First-principles data

- MgAg9In2 (No. 123): DFT (r2SCAN) ε″ (interband, 0.5 eV) 97, ε″ (interband, 0.75 eV) 33, ε″ (interband, 1 eV) 14, ε″ (interband, 1.25 eV) 9.9, ε″ (interband, 1.5 eV) 8.9, ε″ (interband, 2 eV) 4.9
- LiYPt2Ge2 (No. 164): DFT (r2SCAN) highest zero-field quadrupole resonance frequency of the Ge nuclei 8.51 MHz
- Bi3GaTe6 (No. 36): r2SCAN+rVV10 shifted to the HSE06 gap calculated absorption edge offset above Eg 0.29 eV, lowest photon energy with direct absorption coefficient α_dir ≥ 10 μm⁻¹ 1.28 eV, direct optical absorption coefficient α at λ = 589 nm 72 per μm, theoretical maximum power conversion efficiency of a 0.5 μm thick solar cell from direct absorption 18.3 %
- K6MoP4 (No. 186): r2SCAN+rVV10 V/N 31 Å³/atom